DFT results

Crystal  Space group  Case  Theory  Result  measured
tetragonal Mg2Sn3O5  I-4m2  pressure: 12 GPa  GGA-PBE  unit-cell edge length a 3.165 Å; c lattice constant 28.54 Å; D_calc 5.631 g/cm^3; mean nearest-neighbour (NN) spacing 2.069 Å; average Sn-site bond length (4 nearest neighbors) 2.277 Å  -
orthorhombic ordered In0.75Al0.25P0.5As0.5  Pmm2  (001)-plane biaxial strain: -3%  GGA-PBE  unit-cell edge length a 4.072 Å; b 4.087 Å; c lattice constant 12.29 Å; D_calc 4.736 g/cm^3; mean nearest-neighbour (NN) spacing 2.520 Å; shortest bond length from In to its first coordination sphere 2.556 Å  -
Sn5MgO6  P4mm  -  r2SCAN+D3(BJ)  unit-cell edge length a 3.820 Å; c lattice constant 14.22 Å; D_calc 5.713 g/cm^3; mean nearest-neighbour (NN) spacing 2.154 Å; shortest bond length from Mg to its first coordination sphere 1.962 Å; maximum first-shell bond length around magnesium 1.962 Å  -
trigonal CsCu3S2  P-3m1  ε_[1-100] = -4.5%, uniaxial  GGA-PBE  unit-cell edge length a 5.264 Å; D_calc 3.798 g/cm^3; mean nearest-neighbour (NN) spacing 2.416 Å; maximum first-shell bond length around cesium 3.633 Å  -
In3Ga3N4As2  P3m1  +0.75% uniaxial strain along [0001]  GGA-PBEsol  unit-cell edge length a 3.553 Å; c lattice constant 18.55 Å; D_calc 6.216 g/cm^3; mean nearest-neighbour (NN) spacing 2.158 Å; shortest bond length from In to its first coordination sphere 2.131 Å; maximum first-shell bond length around indium 2.203 Å  -
rhombohedral NaMoO2  R-3m  (0001)-plane biaxial strain: +2.4%  GGA-PBEsol  unit-cell edge length a 2.894 Å; c lattice constant 17.48 Å; D_calc 5.930 g/cm^3; mean nearest-neighbour (NN) spacing 2.177 Å; shortest bond length from O to its first coordination sphere 2.135 Å; maximum first-shell bond length around oxygen 2.302 Å  unstrained NaMoO2 (α-NaFeO2 type, R-3m): a = 2.92, c = 17.12 Å
tetragonal BaMn2F8  I422  -  PBE+U  unit-cell edge length a 5.563 Å; c lattice constant 12.22 Å  -
WRu3O8  C2/m  -  GGA-PBEsol  unit-cell edge length a 9.481 Å; b 5.643 Å; c lattice constant 4.738 Å; D_calc 8.059 g/cm^3; mean nearest-neighbour (NN) spacing 1.942 Å; conventional-cell β 90.44 degrees  -
rhombohedral ordered LiTa0.5Nb0.5O3  R-3  (0001)-plane biaxial strain: +1.2%  GGA-PBEsol  unit-cell edge length a 5.228 Å; c lattice constant 13.61 Å; D_calc 5.934 g/cm^3; mean nearest-neighbour (NN) spacing 1.992 Å; shortest bond length from Nb to its first coordination sphere 1.983 Å; maximum first-shell bond length around niobium 1.983 Å  -
orthorhombic Gd3Pd4Bi8  Pbam  -  PBE+U  unit-cell edge length a 11.05 Å; b 17.06 Å; c lattice constant 4.222 Å  -
CaI2  Pnnm  -0.8% uniaxial strain along [010]  GGA-PBEsol  unit-cell edge length a 7.039 Å; b 7.424 Å; c lattice constant 4.560 Å; D_calc 4.096 g/cm^3; mean nearest-neighbour (NN) spacing 3.089 Å; shortest bond length from I to its first coordination sphere 3.089 Å  unstrained CaI2 (P-3m1): density 3.96 g/cm³ (288 to 298 K)
orthorhombic Fe5Co3Ni2  Cmmm  (001)-plane biaxial strain: -1%  GGA-PBEsol  unit-cell edge length a 3.528 Å; b 17.70 Å; c lattice constant 3.441 Å; D_calc 8.864 g/cm^3; mean nearest-neighbour (NN) spacing 2.462 Å; shortest bond length from Co to its first coordination sphere 2.460 Å  -